First-principles data

- tetragonal Rb2MnBr4 (space group #139): PBEsol (remark: not the ground state) density 3.878 g/cm³, mean distance to the nearest neighbour 2.854 Å, lattice constant a 5.280 Å, lattice constant c 16.75 Å, mean distance from the Br site to its first shell of neighbours 2.638 Å
- rhombohedral Co4Mn3 (space group #166): PBEsol density 9.446 g/cm³, mean distance to the nearest neighbour 2.410 Å, lattice constant a 2.420 Å, lattice constant c 41.65 Å, mean distance from the Mn site to its 12 nearest neighbours 2.419 Å
- monoclinic La2Fe2SiGe3 (space group #8): r2SCAN density 6.982 g/cm³, mean distance to the nearest neighbour 2.502 Å, lattice constant a 8.869 Å, lattice constant b 8.480 Å, lattice constant c 8.379 Å, β of the conventional cell 106.4 °
- rhombohedral AlGa3P2As2 (space group #160): r2SCAN density 4.325 g/cm³, mean distance to the nearest neighbour 2.386 Å, lattice constant a 3.932 Å, lattice constant c 38.53 Å, mean distance from the Al site to its 4 nearest neighbours 2.409 Å
- monoclinic Tl2Al2Se3S (space group #6): PBEsol density 5.148 g/cm³, mean distance to the nearest neighbour 2.527 Å, lattice constant b 5.951 Å, mean distance from the Tl site to its 12 nearest neighbours 3.639 Å
- NiNO2F6 (space group Cmmm): r²SCAN+D3(BJ) density 3.225 g/cm³, mean distance to the nearest neighbour 1.572 Å, lattice constant a 6.279 Å, lattice constant b 6.598 Å, lattice constant c 5.436 Å, mean distance from the Ni site to its 6 nearest neighbours 1.763 Å
- tetragonal Ag5Al4 (space group #139): r2SCAN density 7.288 g/cm³, mean distance to the nearest neighbour 2.792 Å, lattice constant a 8.719 Å, lattice constant c 3.880 Å, shortest distance from Ag to another atom 2.789 Å
- monoclinic AgHfNbC (space group #10): r2SCAN density 10.21 g/cm³, mean distance to the nearest neighbour 2.387 Å, lattice constant a 5.522 Å, lattice constant b 3.214 Å, lattice constant c 7.406 Å, β of the conventional cell 104.4 °